First-principles data

We ran r2SCAN+rVV10 on monoclinic CsHf<sub>2</sub>Br<sub>9</sub> (space group P2/c) and found that its bulk-to-shear modulus ratio is 1.65, its speed of longitudinal sound waves is 2.19 km/s, its sound velocity v<sub>T</sub> (shear mode) is 1.27 km/s, its mean sound velocity v<sub>m</sub> is 1.41 km/s, its Debye temperature T<sub>D</sub> is 130 K and its amorphous limit of the lattice thermal conductivity is 0.25 W m⁻¹ K⁻¹.

We ran DFT (r2SCAN) on open-framework Si (Si24) and found that its bulk-to-shear modulus ratio is 1.61, its speed of longitudinal sound waves is 8.47 km/s, its sound velocity v<sub>T</sub> (shear mode) is 4.93 km/s, its mean sound velocity v<sub>m</sub> is 5.47 km/s, its Debye temperature T<sub>D</sub> is 584 K and its amorphous limit of the lattice thermal conductivity is 1.3 W m⁻¹ K⁻¹. Experiment gives Si (Fd-3m) a longitudinal speed of sound of 9101 m/s and a transverse speed of sound of 5.4 km/s. Experiment gives Si (diamond, Fd-3m) a Debye temperature of 636 K (calorimetric, low-temperature limit).

When LaRhTe (space group P3m1) is calculated with DFT (r2SCAN) (remark: metallic, and in good metals electrons carry most of the heat), the bulk-to-shear modulus ratio is 6.51, the speed of longitudinal sound waves is 3.70 km/s, the sound velocity v<sub>T</sub> (shear mode) is 1.32 km/s, the mean sound velocity v<sub>m</sub> is 1.50 km/s, the Debye temperature T<sub>D</sub> is 154 K and the amorphous limit of the lattice thermal conductivity is 0.42 W m⁻¹ K⁻¹.

We ran DFT (r2SCAN) on hexagonal LaRh<sub>6</sub>Sn<sub>3</sub>Si (space group P-6m2) (remark: metallic, and in good metals electrons carry most of the heat) and found that its bulk-to-shear modulus ratio is 2.38, its speed of longitudinal sound waves is 5.14 km/s, its sound velocity v<sub>T</sub> (shear mode) is 2.67 km/s, its mean sound velocity v<sub>m</sub> is 2.99 km/s, its Debye temperature T<sub>D</sub> is 343 K and its amorphous limit of the lattice thermal conductivity is 0.87 W m⁻¹ K⁻¹.

We ran r2SCAN+U on monoclinic Li<sub>2</sub>Fe(SO<sub>4</sub>)<sub>2</sub> (space group P2<sub>1</sub>/c) and found that its bulk-to-shear modulus ratio is 1.73, its speed of longitudinal sound waves is 5.54 km/s, its sound velocity v<sub>T</sub> (shear mode) is 3.16 km/s, its mean sound velocity v<sub>m</sub> is 3.51 km/s, its Debye temperature T<sub>D</sub> is 460 K and its amorphous limit of the lattice thermal conductivity is 1.3 W m⁻¹ K⁻¹.

When NiAs-type MgSe is calculated with DFT (r2SCAN), the bulk-to-shear modulus ratio is 1.76, the speed of longitudinal sound waves is 5.27 km/s, the sound velocity v<sub>T</sub> (shear mode) is 3.00 km/s, the mean sound velocity v<sub>m</sub> is 3.33 km/s, the Debye temperature T<sub>D</sub> is 362 K and the amorphous limit of the lattice thermal conductivity is 0.84 W m⁻¹ K⁻¹.

We ran r2SCAN+rVV10 on La4Sb2AsS (space group P2/m) (remark: metallic, and in good metals electrons carry most of the heat) and found that its bulk-to-shear modulus ratio is 1.73, its speed of longitudinal sound waves is 4.40 km/s, its sound velocity v<sub>T</sub> (shear mode) is 2.51 km/s, its mean sound velocity v<sub>m</sub> is 2.79 km/s, its Debye temperature T<sub>D</sub> is 265 K and its amorphous limit of the lattice thermal conductivity is 0.53 W m⁻¹ K⁻¹.

We ran DFT (r2SCAN) on tetragonal Zr<sub>2</sub>RhZn (space group P4/mmm) (remark: metallic, and in good metals electrons carry most of the heat) and found that its bulk-to-shear modulus ratio is 3.91, its speed of longitudinal sound waves is 4.82 km/s, its sound velocity v<sub>T</sub> (shear mode) is 2.11 km/s, its mean sound velocity v<sub>m</sub> is 2.38 km/s, its Debye temperature T<sub>D</sub> is 270 K and its amorphous limit of the lattice thermal conductivity is 0.73 W m⁻¹ K⁻¹.

We ran DFT (r2SCAN) on LaRh4As3 (space group P4/mmm) (remark: metallic, and in good metals electrons carry most of the heat) and found that its bulk-to-shear modulus ratio is 3.82, its speed of longitudinal sound waves is 4.38 km/s, its sound velocity v<sub>T</sub> (shear mode) is 1.93 km/s, its mean sound velocity v<sub>m</sub> is 2.18 km/s, its Debye temperature T<sub>D</sub> is 248 K and its amorphous limit of the lattice thermal conductivity is 0.67 W m⁻¹ K⁻¹.

We ran DFT (r2SCAN) on tetragonal Sr<sub>2</sub>Pt<sub>3</sub>InGa<sub>4</sub> (space group P-4m2) (remark: metallic, and in good metals electrons carry most of the heat) and found that its bulk-to-shear modulus ratio is 3.33, its speed of longitudinal sound waves is 3.73 km/s, its sound velocity v<sub>T</sub> (shear mode) is 1.73 km/s, its mean sound velocity v<sub>m</sub> is 1.95 km/s, its Debye temperature T<sub>D</sub> is 211 K and its amorphous limit of the lattice thermal conductivity is 0.53 W m⁻¹ K⁻¹.

We ran DFT (r2SCAN) on La3Y3Al22 (space group Cm) (remark: metallic, and in good metals electrons carry most of the heat) and found that its bulk-to-shear modulus ratio is 1.63, its speed of longitudinal sound waves is 6.12 km/s, its sound velocity v<sub>T</sub> (shear mode) is 3.55 km/s, its mean sound velocity v<sub>m</sub> is 3.94 km/s, its Debye temperature T<sub>D</sub> is 431 K and its amorphous limit of the lattice thermal conductivity is 0.99 W m⁻¹ K⁻¹.

When monoclinic BaIr(PO<sub>4</sub>)<sub>2</sub> (space group C2/m) is calculated with DFT (r2SCAN), the bulk-to-shear modulus ratio is 1.93, the speed of longitudinal sound waves is 4.88 km/s, the sound velocity v<sub>T</sub> (shear mode) is 2.70 km/s, the mean sound velocity v<sub>m</sub> is 3.01 km/s, the Debye temperature T<sub>D</sub> is 375 K and the amorphous limit of the lattice thermal conductivity is 1.0 W m⁻¹ K⁻¹.